Calculations on Sr<sub>2</sub>Ca<sub>2</sub>Sb<sub>2</sub>S [I4/mmm, #139] with r2SCAN + spin-orbit coupling yield a split-off energy Δ<sub>so</sub> of 0.53 eV, a VB spin splitting of 0.00 meV, a VB spin-splitting coefficient α of 0.00 eV Å, a conduction-electron spin splitting of 0.00 meV and a k-linear conduction-band spin-splitting coefficient of 0.00 eV Å.
With r²SCAN, we obtain for lanthanum rhodium oxide [Cmcm, #63] an incompressibility of 194 GPa.
Calculations on Sc2MgHf2 [P-3m1] with r²SCAN yield a nearest-neighbour Hf–Hf distance of 3.09 angstrom, a closest Sc–Hf contact distance of 3.16 angstrom and a nearest-neighbour Mg–Mg distance of 3.23 angstrom.
Calculations on Ni<sub>2</sub>InSe<sub>2</sub>S [Cc, #9] with r²SCAN yield a Bader volume averaged over Ni sites of 14.1 Å³, a Bader volume averaged over In sites of 20.0 Å³, a Bader volume averaged over Se sites of 27.8 Å³ and a Bader volume averaged over S sites of 23.7 Å³.
With GW (G₀W₀@r2SCAN), we obtain for high-temperature tetragonal La<sub>2</sub>NiO<sub>4</sub> a calculated VBM–CBM gap of 2.03 eV. In experiments on La2NiO4 (I4/mmm), the band gap is 4.0 eV (K2NiF4 type).
Calculations on MnVF<sub>4</sub> [P2<sub>1</sub>/c, #14] with r2SCAN+U yield a volume per atom of 12.9 A^3/atom.
With r2SCAN+rVV10, we obtain for TlPb<sub>3</sub>Br<sub>7</sub> [C2/m, #12] an energy offset between the first and second valence bands of 0.18 eV.
With r2SCAN+U, we obtain for Zn<sub>2</sub>MnTa<sub>2</sub>O<sub>8</sub> [C2/c, #15] a number of electrons in occupied 2p states per O atom of 5.1 and a centroid of the occupied O 2p PDOS (E<sub>VBM</sub> = 0) of -3.73 eV.